RPBE predicts that Hf2NZn (P63/mmc) (slab: large) (remark: +2.12 eV on another face) has a hydrogen adsorption energy minus sulfur adsorption energy calculated with the RPBE functional of 1.81 eV.